Computed values

1. bare TiN(100), reaction Mo(NtBu)2(NMe2)2 → Mo(NtBu)2(NMe2)* + NMe2* (Mo(NtBu)2(NMe2)2 = bis(tert-butylimido)bis(dimethylamido)molybdenum) at a full inhibitor layer of 3-hexyne (bound by hexyne → C6H9* + ½ H2; 2.8 per nm²), 1.78 nm² cell, gas at 10 Pa: transition-state theory on r2SCAN+rVV10 (remark: not checked against measurements; a product has no bond to the surface, and might desorb; an unconfirmed saddle; its electronic state is in doubt; other bonds change too; the inhibitors move aside, over an unknown barrier; the product can fall back, so it assumes a further step that takes 1 s; with estimated vibrations) log10 of the net rate per site in s⁻¹ at 150 °C, ignoring competing reactions -24.5, log10 of the net rate per site in s⁻¹ at 250 °C, ignoring competing reactions -22.2, log10 of the net rate per site in s⁻¹ at 350 °C, ignoring competing reactions -21.7
2. Mn on the Ru site at the Σ3 (112)[1-10] symmetric tilt grain boundary of CsCl-type RuAl, 2.29 solute atoms per nm²: r2SCAN nearest-neighbor Mn-Ru distance (shortest) 2.53 angstrom, nearest-neighbor Mn-Al distance (shortest) 2.61 angstrom, Bader charge on the manganese solute 0.30 e, expansion normal to the boundary relative to the clean boundary 0.01 angstrom, manganese solute magnetic moment 3.45 Bohr magnetons
3. the gas-phase dissociative ionization e⁻ + AsH(SiH3) → As(SiH3) + H⁺ + 2 e⁻: B2GP-PLYP-D3(BJ)//ωB97X-D3(BJ) (remark: not checked against measurements) reaction threshold energy from thermochemistry at 0 K 16.42 eV
4. CaSb2 in P21/m, r2SCAN structure, axes b < a < c: LAK + Boltzmann transport with a constant mean free path (remark: the same calculation in r2SCAN missed its lab check; without dispersion, so weakly bound layers or chains may lie too far apart; a component's sign depends on the scattering that is assumed; so anisotropic that a polycrystal's value can lie far from the mean) directionally averaged low-field Hall coefficient R_0 at T = 295 K 1.25 ×10⁻¹⁰ m³/C
5. ZrB2 in P6/mmm, AlB2-type structure, in shear on (10-10) along [0001], other stresses relaxed: RPBE Cauchy shear stress τ under 1.4% shear deformation 3.38 GPa, Cauchy shear stress τ under 3.5% shear deformation 8.41 GPa, Cauchy shear stress τ under 7% shear deformation 16.5 GPa, Cauchy shear stress τ under 10.5% shear deformation 24.1 GPa, Cauchy shear stress τ under 14% shear deformation 30.9 GPa, Cauchy shear stress τ under 17.5% shear deformation 36.7 GPa
6. a-TiO2 slab with 4.1 surface OH per nm², tetrakis(dimethylamido)hafnium adsorbed on a full inhibitor layer of (dimethylamino)trimethylsilane (bound by SiMe3(NMe2) + H* → SiC3H9* + C2H7N; 3.4 per nm²), less one molecule per cell,, 1.46 nm² cell: transition-state theory on optB88-vdW//r2SCAN+rVV10 (remark: not checked against measurements; one patch of a glass that a learned potential made; with estimated vibrations) Arrhenius activation energy E_a,des for desorption of the intact molecule, T = 250 °C 1.05 eV, log10(k_des/s⁻¹) for molecular desorption at 150 °C 6.6, log10(k_des/s⁻¹) for molecular desorption at 250 °C 9.0, log10(k_des/s⁻¹) for molecular desorption at 350 °C 10.6
7. Si(100) 2×1 with both atoms of every dimer bearing one H, etch step (*Ge)(*Si)(*SiH)SiH + F2(g) → (*Ge)(*Si)SiHF + *SiHF (F2 breaking the Si-Si dimer bond; Ge in place of one of the site's Si neighbours), 1.18 nm² cell: RPBE//r2SCAN+rVV10 (remark: not checked against measurements) energy of the product relative to the separated reactants -6.95 eV, lowest reaction energy found among the sites, separated reactants to product -6.99 eV
8. H-covered GaN(0001), neutral Mg atom on Ga's site, H on three top atoms in four, 1.05 nm² cell: r2SCAN+rVV10 (remark: the polar slab has an unscreened field) Bader charge of the Mg atom (in the top atomic layer (a threefold site)) 1.69 e, Bader charge of the Mg atom (in the third atomic layer) 1.69 e, Bader charge of the Mg atom (in the fifth atomic layer) 1.70 e
9. amorphous ternary oxide containing indium and gallium in a mole ratio of 3 to 1, O atom (bonded to 4 In; 3.21 Å from the defect) at an O vacancy (charge 0; the missing O was bonded to 4 In; nearest metals In at 1.9 Å, In at 2.1 Å, In at 2.3 Å, In at 3.0 Å and Ga at 3.2 Å): r2SCAN (remark: such values missed their lab check; a learned potential made the glass; it may ionize in a larger cell) nuclear quadrupole coupling constant C_Q of ¹⁷O 2.52 MHz, electric field gradient asymmetry parameter 0.42
10. amorphous In-Ga-Zn-O (In:Ga:Zn = 3:1:2), Ga atom (bonded to 4 O at 1.85 to 1.90 Å), defect-free, quenched sample 6: r2SCAN (remark: such values missed their lab check; a learned potential made the glass) quadrupole interaction constant C_Q of the ⁷¹Ga nucleus 14.3 MHz, electric field gradient asymmetry parameter 0.65
11. interstitial Cl in amorphous In-Ga-Zn oxide (In:Ga:Zn = 1:3:2), at a site where it rests at charge -1 as a chloride ion, with Cl bonded to Ga at 2.40 Å, Zn at 2.68 Å, Fermi level at the conduction band minimum, against ½Cl2: HSE06 (relaxed in HSE06) (remark: a learned potential made the glass; not checked against measurements; one site in one model) defect formation energy E^f[X^q] for q = -1 -1.00 eV
12. tausonite (SrTiO3), Ni substitutional on Sr (Ni(Sr)): HSE06 (remark: less sure for a partly filled d or f shell; the host's gap is unsure; this method missed its lab check) (+1/0) charge transition level above the VBM 1.05 eV, (+1/0) charge transition level below the CBM 2.28 eV, (0/-1) charge transition level above the VBM 2.95 eV, (0/-1) charge transition level below the CBM 0.38 eV
13. a free-standing (111) film of 5 cation layers cut from monoclinic (P21/c) HfO2, with 4 H2O taken up on each face per 49 Å² cell: r2SCAN+rVV10 (remark: not checked against measurements) average M–OH bond length for surface OH coordinated to 2 cations 2.14 angstrom, mean QTAIM charge of surface OH with 2 nearest-neighbour cations -0.69 e, mean cation–H2O bond distance for 1-fold coordinated H2O at the surface 2.37 angstrom, average Bader charge on surface H2O species coordinated to 1 metal atom 0.02 e
14. bixbyite In2O3, In vacancy (V(In)), in its lowest form at each charge: DD-r2SCAN (remark: not checked against measurements) relaxation volume of the defect with charge -3, electron chemical potential at the VBM 9.2 Å³, ΔV_rel (q = -3, E_F = E_C) -7.9 Å³, sensitivity of the defect formation energy to biaxial tensile strain in the (001) plane, charge state -3, electron chemical potential at the VBM -106 meV/%, strain sensitivity of the defect formation energy under [110] uniaxial tensile stress, signed minimum over orientations (q = -3, Fermi level at VBM) -68 meV/%, max. dE_f/dε over orientations (uniaxial stress ∥ [110], tensile ε > 0, q = -3, E_F = E_VBM) -5 meV/%
15. gas-phase reaction Cr(CO)5(py) → Cr(CO)4(py) + CO, py: pyridine: PBE0-D3(BJ) (remark: this method missed its lab check) bond dissociation enthalpy at 298 K 161.5 kJ mol⁻¹, ΔrS(298 K, 1 bar) 174 J/(mol K)
16. Cd-doped tetragonal (P42/nmc) Hf0.5Zr0.5O2 with Cd on 9.38% of cation sites and compensating vacancies on 4.69% of O sites, stress-free, one quasi-random Zr15Hf14Cd3O61 cell: r2SCAN+rVV10 (remark: the tetragonal cell is distorted, and is tetragonal only on average; the cell is held, and may deform if free) average dynamical charge of Cd, Born (transverse) 2.57 e, average dynamical charge of Hf, Born (transverse) 5.20 e, average dynamical charge of Zr, Born (transverse) 5.32 e, average dynamical charge of O, Born (transverse) -2.63 e